DFT results

[rev-vdW-DF2] alpha-cristobalite SiO2 (101) surface carrying 4.9 × 10¹⁴ single silanols/cm², band of the bend of OH bonded to Si (the lower in wavenumber of 2 such; one mode per cell) at the reacting site before the step O-Ru(C5H5)* + H2O → O-Ru(OH)* + CpH (earlier: RuCp2 binds at O-H and loses Cp as CpH), cell area 1.6 nm² (remark: not checked against measurements): infrared band strength per cell for out-of-plane polarisation = 150 km/mol